Calculated properties

With r²SCAN, we obtain for an O atom (bonded to 3 In and 1 Ga; 3.64 Å from the defect) at interstitial H (charge -1; as a hydroxyl; nearest metals In at 2.5 Å, In at 2.7 Å, In at 2.7 Å, In at 2.7 Å and In at 2.8 Å) in non-crystalline In-Ga oxide of metal composition In:Ga = 2:1 (remark: not checked against measurements; a learned potential made the glass; metals trap two of the electrons, and in HSE06 such forms are almost never as stable as charge +1; includes a lasting rearrangement of the glass; without the cell's charged background, about 0.2 eV higher per unit of positive charge; with the core hole its sign may differ) an initial-state ΔBE(O 1s) vs. the O mean in the defect-free film of 0.50 eV and a defect-induced initial-state shift in the O 1s binding energy of the same atom of -0.25 eV.
With HSE06, we obtain for the Ga–N complex (Ga_Zr–N_O) in monoclinic ZrO₂ [P2₁/c] (charge +3, spin 1/2, on the O site with 3 Zr at a mean 2.09 Å, about C1 symmetry, nucleus: Zr with 7 O at 2.03 to 2.43 Å, 3.44 Å from the atom with the most spin) (remark: the isotropic part is numerically unsure by about 3 MHz; the isotropic part lacks core polarization) an a_iso(⁹¹Zr) of -4.05 MHz.
With TASK on r²SCAN geometries, we obtain for heavily O-doped Si₃Ge (P-4m2) with 6.25% substitution on the Ge sublattice (7.5×10²⁰ cm⁻³) (ordered alloy, periodic array of neutral dopants, at the undoped r2SCAN lattice, site symmetry mm2, no spin-orbit coupling) (remark: not checked against measurements) a separation above the conduction band edge of the valley at 0.33 of the way from Γ to Z, undoped host of 0.254 eV and a doping-induced change in the energy of the conduction valley at 0.33 of the way along Γ→Z relative to the CBM of -0.254 eV.
Calculations on a free-standing (0001) film of 4 cation layers cut from hexagonal (P-3m1) La₂O₃ (2×2 slab with NH₃ adsorbed on both sides, 1 per 53 Å² on each, indexed to a 3.9 × 3.9 × 6.1 Å cell) with LDA on r²SCAN+rVV10 geometries (remark: not checked against measurements) yield a surface energy σ (mean of both faces, relative to the crystal and free NH3 at 0 K) of 0.74 J/m2, a ΔE with bulk hexagonal (P-3m1) and free NH₃ at 0 K as references of 310.0 meV per cation and a binding energy per adsorbed NH₃ relative to the pristine film (negative for favorable binding) of -0.743 eV.
With B3LYP-D4/C-PCM, we obtain for aqueous Ge-Si scission with OH⁻ as the etching species (GeH₂(SiH₃)-SiH₃ cluster for SiGe) (explicit solvation by 4 extra waters, 1 molar etchant, direct channel, not via an adduct) (remark: this method missed its lab check; ωB97M-V's barriers for Ge and SiGe are far above those from measured etch rates) a free energy rise between the two structures that determine the ωB97M-V barrier (25 °C) of 122.6 kJ mol⁻¹.
Calculations on the Sb–vacancy pair (E center) (Sb_Ge–V_Ge) in diamond-cubic Ge [Fd3̄m] (at the measured lattice, charge -2, spin 1/2, about Cs symmetry, nucleus: Ge with 3 Ge at 2.48 to 2.53 Å, with the most spin, mean of 2 alike) with PBEsol on HSE06 geometries (remark: probably depends on the cell's size; the isotropic part lacks core polarization) yield an isotropic ⁷³Ge hyperfine constant of -103 MHz and a ⁷³Ge dipolar hyperfine constant T (A∥ = a_iso + 2T) of -4.12 MHz.
Calculations on the reaction Al(C2H5)2(Cp)* → Al(C2H5)(Cp)* + C2H5* on Al-terminated NiAl(100) with rev-vdW-DF2 yield a d(Al–C) at the transition state for the bond being cleaved of 3.60 Å, an imaginary frequency of the transition state (magnitude, rigid slab) of 123 cm⁻¹ and a zero-point energy contribution to the forward activation barrier of -0.05 eV.
Calculations on a Ga atom (bonded to 2 N at 1.95 to 1.98 Å and 1 Si at 2.44 Å; 2.3 Å from the defect's centre; 0.3 Å into the GaN from the interface at the Ga face (0001) of GaN) at an N vacancy (charge +1; 1.3 Å into the GaN from the interface at the Ga face (0001) of GaN) in a stack of SiO₂/GaN system (polar GaN orientations) with HSE06 ΔSCF (remark: atoms' shifts narrowly missed their lab check; one small model of the interface; atoms move off their sites) yield a ΔEB(Ga 2p) relative to the same atom in the defect-free system of 1.02 eV.
Calculations on B_Si at the N_2O≡Si• dangling-bond site near the Si₂N₂O/Si(001) interface (in the amorphous Si₂N₂O, 3.5 Å away from interface 1) with r²SCAN (remark: one site in one model; not checked against measurements) yield a passivation reaction energy (negative if exothermic) exchanging atoms with α-rhombohedral B and Si (Fermi level at mid-gap of Si) of -0.83 eV.
Calculations on the aqueous cleavage of the Si-Ge bond of SiH(GeH3)(OH)-GeH3 (a cluster model of SiGe) by water (helped by NH3) (3 further explicit waters, etchant at 1 mol/L, associative path) with ωB97M-V/SMD//B3LYP-D4 (remark: this method missed its lab check; in ωB97M-V/SMD it lies below a neighboring minimum, so is no barrier from that side) yield a ΔG(isolated reactants → transition state 2) for cleavage of the Si–Ge bond at 25 °C of 39.2 kJ mol⁻¹.
Calculations on the elementary step Rh(acac)(CO)₂(ads) → Rh(acac)(CO)(ads) + CO(ads) on CH₃-precovered Rh(211) (5.6 CH₃/nm²) (1.78 nm² cell, acac: acetylacetonate) with optB88-vdW//rev-vdW-DF2 (remark: the same calculation in rev-vdW-DF2 missed its lab check on clean surfaces' barriers) yield a transition-state energy relative to the adsorbed reactant of 0.08 eV, a transition-state energy referenced to the vapour-phase reactant of -2.25 eV and a difference in gas-referenced transition-state energy between the covered and clean surfaces (covered − clean) of 1.72 eV.
Calculations on an O atom (neighbours Ga at 1.85 Å (which has 4 O), Ga at 1.97 Å (5 O), In at 2.25 Å (6 O), In at 2.63 Å (6 O)) in non-crystalline In–Ga–Zn oxide with [In]:[Ga]:[Zn] = 3:2:1 (defect-free quenched configuration #3, spectral broadening 1 eV, measured ZnO peak used as the energy calibration standard) with r²SCAN with a full core hole (remark: not checked against measurements; a learned potential made the glass) yield a σ_peak of the O K-edge absorption (single peak) of 1.35 Mb.
With RPBE on r²SCAN geometries, we obtain for one impact of a neutral 5 eV Cl atom on unpassivated a-InGaZnO₄ (0° incidence, aim 0.1 Å from the highest In atom, line of flight 1.69 Å from O at 0 Å and 0.10 Å from In at −1.2 Å relative to the top, T_slab = 0 K, at F_max on the projectile) (remark: not checked against measurements; one trajectory, not a mean; a learned potential made the glass) a potential energy V (zero for the slab at rest with the projectile far away) of 3.89 eV.
Calculations on an O atom (bonded to 3 In; 3.72 Å from the defect) at an O vacancy (charge +2; the missing O was bonded to 2 In and 2 Ga; nearest metals Ga at 2.2 Å, Ga at 2.3 Å, In at 2.3 Å, In at 2.4 Å and Ga at 3.6 Å) in amorphous In-Ga oxide (In:Ga = 3:1) with LAK on r²SCAN geometries (remark: such values missed their lab check; a learned potential made the glass) yield a ¹⁷O NMR quadrupolar coupling parameter C_Q of 5.23 MHz.
With LC-ωPBE-D3(BJ)/SMD//B3LYP-D4, we obtain for the SiH₂(OH)-Si(SiH₃)₂GeH₃/HF₂⁻ etch reaction (SiGe cluster model, Si-Si bond breaking, aqueous) (associative pathway, 3 additional explicit waters, etchant concentration 1 mol/L) (remark: this method missed its lab check; rough, as its top isn't a saddle) a largest free energy barrier at 25 °C measured from the reactants or any preceding minimum of 59.1 kJ mol⁻¹ and a log10 k (Eyring, per bond, k in s⁻¹, 25 °C, 1 M etchant) of 2.4.
Calculations on migration of the Be interstitial in MoSi₂ [I4/mmm] with PBEsol on r²SCAN geometries (remark: not checked against measurements; may not be converged with the cell's size) yield a solution energy at the highest saddle point, relative to bulk Be of 5.00 eV.